Computed values

- NaAu2Si (space group Pnma): DFT-r2SCAN net moment 0.00 μB/atom
- Ca2AgSbO6 (space group P2_1/c): r2SCAN+rVV10 net moment 0.00 μB/atom